hydroxylated monoclinic HfO2(-111), with 2.3 terminal OH and 2.3 bridging OH per nm², reaction O-H* + O-GaMe2* → (O)2GaMe* + CH4 (later ligand exchange; following O-H* + GaMe3 → O-GaMe2* + CH4; the grafted Ga is bonded to one O and one OH of the surface), 1.31 nm² cell by RPBE//r2SCAN+rVV10 (remark: r2SCAN+rVV10 missed its lab check on barriers) => barrier height ΔE‡ 1.54 eV, activation barrier for the reverse reaction, starting from the adsorbed products 1.40 eV